r²SCAN predicts that Mn5Ir2PtTe2 [P4/nmm] has a density ρ of 9.46 g cm⁻³, an E$_{coh}$ of 4.58 eV per atom and a density of states at the Fermi level of 0.36 per eV per atom.
r2SCAN+U gives Fe$_3$In$_2$F$_{15}$ [P4/mmm] a density ρ of 3.59 g cm⁻³ and an E$_{hull}$ (compound itself excluded from the hull) of 47 meV atom⁻¹.
r²SCAN predicts that Ba2AlF7 [P42/m] has a density ρ of 4.27 g cm⁻³, an E$_{hull}$ (compound itself excluded from the hull) of 33 meV atom⁻¹ and an E$_{coh}$ of 5.47 eV per atom.
r²SCAN predicts that Mn$_6$CrO$_7$ [I-4m2] has a density ρ of 4.63 g cm⁻³, an E$_{hull}$ (compound itself excluded from the hull) of 99 meV atom⁻¹, an E$_{coh}$ of 4.91 eV per atom and a density of states at the Fermi level of 0.12 per eV per atom.
r²SCAN gives KCuCoS$_2$ [I-4m2] a density ρ of 3.83 g cm⁻³, an E$_{hull}$ (compound itself excluded from the hull) of -6 meV atom⁻¹ and an E$_{coh}$ of 3.82 eV per atom.
r²SCAN gives Ac2Co15Br2 [P-3] a density ρ of 7.58 g cm⁻³, an E$_{hull}$ (compound itself excluded from the hull) of 77 meV atom⁻¹, an E$_{coh}$ of 4.51 eV per atom and a density of states at the Fermi level of 0.63 per eV per atom.
r²SCAN gives MnRh [Pm-3m] a density ρ of 9.38 g cm⁻³, an E$_{coh}$ of 4.75 eV per atom and a density of states at the Fermi level of 0.81 per eV per atom.
r²SCAN predicts that NdMn$_2$Si$_2$ [I4/mmm] has a density ρ of 5.80 g cm⁻³, an E$_{hull}$ (compound itself excluded from the hull) of -82 meV atom⁻¹ and a density of states at the Fermi level of 0.63 per eV per atom.
r²SCAN gives Heusler Ni$_2$MnAl a density ρ of 6.91 g cm⁻³, an E$_{hull}$ (compound itself excluded from the hull) of -14 meV atom⁻¹, an E$_{coh}$ of 4.53 eV per atom and a density of states at the Fermi level of 0.77 per eV per atom.
r²SCAN predicts that YSeF [P4/nmm] has a density ρ of 5.84 g cm⁻³ and an E$_{coh}$ of 5.69 eV per atom.
r²SCAN gives Ba$_2$Fe$_2$O$_5$ [P4/mmm] a density ρ of 6.06 g cm⁻³ and an E$_{coh}$ of 5.37 eV per atom.
r²SCAN gives AlOF [P4/mmm] a density ρ of 3.91 g cm⁻³ and an E$_{coh}$ of 5.84 eV per atom.
r²SCAN gives Mn$_6$NiZnSn [P3m1] a density ρ of 7.19 g cm⁻³, an E$_{hull}$ (compound itself excluded from the hull) of 29 meV atom⁻¹, an E$_{coh}$ of 3.28 eV per atom and a density of states at the Fermi level of 0.57 per eV per atom.
r²SCAN predicts that NaMn$_2$AlO$_4$ [I-42m] has a density ρ of 3.72 g cm⁻³, an E$_{hull}$ (compound itself excluded from the hull) of 44 meV atom⁻¹ and an E$_{coh}$ of 5.13 eV per atom.
r²SCAN predicts that SrHfO3 [Pnma] has a density ρ of 7.64 g cm⁻³, an E$_{hull}$ (compound itself excluded from the hull) of -49 meV atom⁻¹ and an E$_{coh}$ of 6.99 eV per atom. In the lab, SrHfO3 (Pnma) shows a density of 7.6 g/cm³ (orthorhombic perovskite).
r²SCAN gives BaSr2GaO4F [I4/mcm] a density ρ of 5.68 g cm⁻³, an E$_{hull}$ (compound itself excluded from the hull) of -45 meV atom⁻¹ and an E$_{coh}$ of 5.35 eV per atom.
r²SCAN predicts that CsCl-type HfRu has a density ρ of 13.77 g cm⁻³, an E$_{hull}$ (compound itself excluded from the hull) of -289 meV atom⁻¹, an E$_{coh}$ of 7.19 eV per atom and a density of states at the Fermi level of 0.17 per eV per atom.
r2SCAN+U predicts that CsMnCl3 [R-3m] has a density ρ of 3.43 g cm⁻³ and an E$_{hull}$ (compound itself excluded from the hull) of -23 meV atom⁻¹. As measured, it has a density of 3.48 g/cm³ (CsMnCl3 I (rhombohedral, 9-layer), immersion).
r²SCAN predicts that Sr$_3$MoON$_3$F [R3m] has a density ρ of 4.98 g cm⁻³, an E$_{hull}$ (compound itself excluded from the hull) of 103 meV atom⁻¹ and an E$_{coh}$ of 5.09 eV per atom.
r²SCAN gives KCo$_2$Se$_2$ [I4/mmm] a density ρ of 5.02 g cm⁻³, an E$_{coh}$ of 3.68 eV per atom and a density of states at the Fermi level of 0.42 per eV per atom.
r²SCAN gives MnNiAs [P4$_2$/mmc] a density ρ of 7.00 g cm⁻³, an E$_{coh}$ of 3.83 eV per atom and a density of states at the Fermi level of 0.474 per eV per atom.
r²SCAN predicts that Sr(OH)2 [Pnma] has a density ρ of 3.47 g cm⁻³, an E$_{hull}$ (compound itself excluded from the hull) of -53 meV atom⁻¹ and an E$_{coh}$ of 4.40 eV per atom.
r2SCAN+rVV10 predicts that LiCa4SbAs2O [I4/mcm] has a density ρ of 3.67 g cm⁻³ and an E$_{coh}$ of 4.11 eV per atom.
r2SCAN+U gives rutile FeF$_2$ a density ρ of 4.24 g cm⁻³ and an E$_{hull}$ (compound itself excluded from the hull) of -193 meV atom⁻¹. As measured, it has a density of 4.28 g/cm³ (rutile).
r²SCAN gives Mn4Os2TlTe2 [I4/mmm] a density ρ of 9.65 g cm⁻³, an E$_{coh}$ of 4.21 eV per atom and a density of states at the Fermi level of 0.357 per eV per atom.
r²SCAN gives Mn$_2$RuTlTe [P4/nmm] a density ρ of 8.50 g cm⁻³, an E$_{hull}$ (compound itself excluded from the hull) of 77 meV atom⁻¹, an E$_{coh}$ of 3.63 eV per atom and a density of states at the Fermi level of 0.50 per eV per atom.
r²SCAN predicts that Mn$_2$CoGe$_2$ [I4/mmm] has a density ρ of 7.68 g cm⁻³, an E$_{coh}$ of 3.77 eV per atom and a density of states at the Fermi level of 0.438 per eV per atom.
r²SCAN gives Mn$_6$Co$_4$Ga$_2$Al$_3$ [I4/mmm] a density ρ of 6.91 g cm⁻³, an E$_{coh}$ of 3.91 eV per atom and a density of states at the Fermi level of 0.36 per eV per atom.